DFT results

r2SCAN+rVV10 gives LiHfRhSn (F-43m) a volume of 16.3 Å³/atom.
r²SCAN predicts that a trigonal LiNiGa(011̄2) slab (P3̄m1) (NM calculation) has a surface energy of 1.15 J/m2.
r2SCAN+rVV10 with the gap of HSE06, with independent particles predicts that trigonal Sn₃TeS₅ (P31m) has a film's extinction coefficient k at 193 nm of 2.46 and a film's refractive index n at 193 nm of 2.47.
r2SCAN+U predicts that Bi2NiTiO6 (R3) has a theoretical band gap of 2.97 eV.
r2SCAN+rVV10 predicts that triclinic K₂Cd₂W₂Te₄Br₃Cl₃ (P1̄) has a volume of 28.8 Å³/atom.
rev-vdW-DF2 gives orthorhombic BaCa₂Bi₃ (Cmmm) a formation energy of -0.43 eV/atom.
r2SCAN+rVV10 predicts that TlBiW2O8 (I-4) has a magnetic moment of 0.00 μB/atom.
r²SCAN gives orthorhombic LaWB₄ (Cmmm) a formation energy of -0.48 eV/atom.
r2SCAN+rVV10 predicts that a monoclinic CuCdBS₃(112̄) slab (Cc) has a surface energy of 0.56 J/m2.
As measured, Ge (Fd-3m) has a surface energy of 1.06 J/m² ({111} implied). r²SCAN gives a 4H-germanium(112̄0) slab a surface energy of 1.11 J/m2.
r²SCAN gives trigonal SrCa₃Si₈ (P3̄m1) a volume of 21.9 Å³/atom.
r²SCAN gives an orthorhombic Zn₂TiSnN₄(010) slab (Pmn2₁) a surface energy of 1.00 J/m2.
r²SCAN predicts that orthorhombic CrHf₂Ge₂TaN₈ (P222₁) has a bulk modulus of 235 GPa.
HSE06 with spin-orbit coupling where it matters predicts that chalcopyrite zinc tin phosphide has an electron effective mass of 0.12 m_e.
revTPSS predicts that rhombohedral WFe₅Al₂ (R3̄m) has a volume of 11.6 Å³/atom.
r²SCAN predicts that rhombohedral Ba₃YRuO₆ (R3̄c) has a magnetic moment of 0.09 μB/atom.
HSE predicts that orthorhombic InAsSe₃ (Pnma) (carriers: electrons) has a least vertical distance from the electrons' band to the next, near its edge, in HSE06, up to 5 eV of 0.00 eV and a limited density-of-states mass of the electrons in HSE06 of 0.57 mₑ.
HSE gives tetragonal HfGe₂N₄ (P4₁22) a theoretical band gap of 1.66 eV.
G0W0@r2SCAN gives rhombohedral NaMgScTeSe₂ (R3m) (gap: G0W0) a theoretical least direct gap by G0W0, before the exciton of 2.89 eV.
HSE06+D3 gives tetragonal K₅TeSe₂ (I4/m) a volume of 30.6 Å³/atom.
r²SCAN predicts that rhombohedral TlSnF₆ (R3̄) has a root-mean-square Fermi velocity of 1.19 10⁵ m/s, a plasma frequency along a of 0.31 eV, a plasma frequency along b of 0.31 eV and a plasma frequency along c of 0.37 eV.
r²SCAN gives triclinic NaCa₃Gd₄Ti₃Ta₄NbO₂₈ (P1) a largest atomic moment of 6.81 μB, a magnetisation of 0.00 T and a lead of parallel spins over the best other order of -2 meV per magnetic atom.
r²SCAN gives rhombohedral Pa₂PbC (R3̄m) a shear modulus of 46 GPa and a Young's modulus of 118 GPa.
r2SCAN+rVV10 gives ScOI (C2/m) a formation energy of -2.84 eV/atom.